Calculated properties

- YScN2 (010) surface (space group C2/m), 5.0 Å film: GGA-PBEsol electron affinity 2.90 eV
- SnGe4STe4 (space group R3m), (11-20) surface, 6.3 Å film: GGA-PBE electron affinity 4.25 eV
- Janus SnSSe (space group P3m1), sheet, 5 layers: DFT-LDA (remark: doubtful) electron affinity 5.32 eV
- Al3Sb2P (100) surface (space group Cmc21), 12.5 Å film: GGA-PBE electron affinity 3.91 eV
- InScAl2O6 (010) surface (space group P21/c), 7.7 Å film: GGA-PBE electron affinity 4.26 eV
- Pb2SSe (11-20) surface (space group R-3m), 8.6 Å film: GGA-PBEsol electron affinity 3.51 eV
- NaLuO2 (001) surface (space group I41/amd), 7.5 Å film: GGA-PBE electron affinity 1.49 eV
- Mg4Se3Te (010) surface (space group Cm), 6.5 Å film: GGA-PBEsol electron affinity 3.30 eV
- InAlPSb (11-20) surface (space group R3m), 8.4 Å film: RPBE electron affinity 3.73 eV
- MgTiO3 (001) surface (space group C2/m), 12.7 Å film: GGA-PBE electron affinity 3.75 eV
- Mo3TlTe3 (0001) surface (space group P63/m), 9.2 Å film: GGA-PBEsol electron affinity 4.34 eV
- Ga4AlAs5 (010) surface (space group Cm), 6.1 Å film: PBE0@PBE electron affinity 4.19 eV
- beta-NaS (11-20) surface (space group P63/mmc), 6.8 Å film: HSE06@PBE electron affinity 2.51 eV
- CdZnO2 (space group Pmn21), (100) surface, 6.8 Å film: GGA-PBEsol electron affinity 4.99 eV
- AgReO4 (space group I41/a), (001) surface, 14.5 Å film: BLYP electron affinity 4.95 eV
- Hf3S5Se (space group R3), 2D form, 2 layers: DFT-LDA electron affinity 5.48 eV
- GaAl2As3 (100) surface (space group I-4m2), 4.0 Å film: HSE electron affinity 3.48 eV
- InGaSSe (space group P63mc), 2D form, 4 layers: RPBE+D3 (remark: doubtful) electron affinity 4.54 eV
- KLaHf2O6 (100) surface (space group I-42m), 5.7 Å film: GGA-PBEsol electron affinity 1.56 eV
- AsSbSTe2, 2D form, under +1.6% of biaxial strain in its plane: GGA-PBE (remark: doubtful) electron affinity 4.76 eV
- Ge3Si6C (space group Cm), (010) surface, 3.8 Å film: GGA-PBEsol electron affinity 4.42 eV
- GaAlTe2 (space group P3m1), sheet, 1 layer: PBE+D3 (remark: doubtful) electron affinity 3.44 eV
- 2H-WTe2, 2D form, 2 layers: PBE0@PBE electron affinity 3.09 eV
- Zn5S3Se2 (11-20) surface (space group R3m), 7.7 Å film: GGA-PBEsol electron affinity 3.62 eV